Calculated properties

Crystal  Symmetry  Theory  Calculated E_g (direct) [eV]
Ca2InPN4  Pmn21  DD-RSH-CAM  2.651